DFT results

Calculations on the reaction O-H* + Ir(acac)3 → O-Ir(acac)2* + Hacac (Ir(acac)3 = tris(acetylacetonato)iridium) at a full inhibitor layer of (dimethylamino)trimethylsilane (bound by SiMe3(NMe2) + H* → SiC3H9* + C2H7N; 0.7 per nm²) on methylated amorphous SiO2 (a model of SiOCH), with 2.8 Si-CH3 and 1.4 OH per nm² (1.45 nm² cell, gas at 10 Pa) with transition-state theory on HSE06-D3(BJ)//r2SCAN+rVV10 (remark: not checked against measurements; one patch of a glass that a learned potential made; the slab may have a lower form; with estimated vibrations) yield a decadic logarithm of the rate constant for release of the gaseous product from the surface in s⁻¹ at 250 °C of 3.6 and a log10 of the reactive sticking coefficient at 250 °C of -24.2.

With transition-state theory on r2SCAN+rVV10, we obtain for the reaction O-H* + InCp → O-In* + CpH (InCp = (cyclopentadienyl)indium) at a full inhibitor layer of (dimethylamino)trimethylsilane (bound by SiMe3(NMe2) + H* → SiC3H9* + C2H7N; 2.5 per nm²), less one molecule per cell, on amorphous HfO2 with 6.7×10¹⁴ OH/cm² (lateral cell area 1.19 nm², under 10 Pa of gas) (remark: not checked against measurements; one patch of a glass that a learned potential made; with estimated vibrations) a decadic logarithm of the rate constant for release of the gaseous product from the surface in s⁻¹ at 250 °C of 12.3 and a log10 of the reactive sticking coefficient at 250 °C of -3.5.

With transition-state theory on r2SCAN+rVV10, we obtain for the reaction Ru(acac)(CO)2* + H2 → RuH(CO)2* + Hacac on β-Si3N4(0001) with 6.0 OH and 6.0 NH per nm², carrying the product of O-H* + Ru(acac)2(CO)2 → O-Ru(acac)(CO)2* + Hacac (lateral cell area 1.50 nm², under 10 Pa of gas) (remark: not checked against measurements; the precursor's own reaction is doubtful; the slab has a lower form) a decadic logarithm of the rate constant for release of the gaseous product from the surface in s⁻¹ at 250 °C of 6.5 and a log10 of the reactive sticking coefficient at 250 °C of -7.3.

With transition-state theory on optB88-vdW//r2SCAN+rVV10, we obtain for the reaction [C4H9S]* + Ru(tmm)(CO)3 → [C4H9S]Ru(tmm)(CO)2* + CO (Ru(tmm)(CO)3 = tricarbonyl(trimethylenemethane)ruthenium) at a full inhibitor layer of butanethiol (bound by BuSH → C4H9S* + ½ H2; 6.1 per nm²), less one molecule per cell, on clean (111) surface of copper (lateral cell area 1.48 nm², under 10 Pa of gas) (remark: not checked against measurements; with estimated vibrations) a decadic logarithm of the rate constant for release of the gaseous product from the surface in s⁻¹ at 250 °C of 10.3.